First-principles data

gallium phosphide (GaP), (Si_Ga–Vac_Ga) defect complex, charge 0, spin 1, about Cs symmetry, nucleus: P with 4 Ga at 2.36 to 2.39 Å, 3.85 Å from the atom with the most spin, mean of 2 alike by r2SCAN on HSE06 geometries (remark: the isotropic part lacks core polarization) => isotropic ³¹P hyperfine coupling constant 23.4 MHz, b(³¹P) (A∥ = a + 2b) 7.91 MHz
zinc-blende InP in F-43m, interstitial H, charge 0, spin 1/2, about C3v symmetry, nucleus: P with 1 H at 1.46 Å and 3 In at 2.57 Å, 3.02 Å from the atom with the most spin by HSE (remark: this charge is never the stable one; the isotropic part lacks core polarization) => isotropic ³¹P hyperfine coupling constant 285 MHz, b(³¹P) (A∥ = a + 2b) -15.9 MHz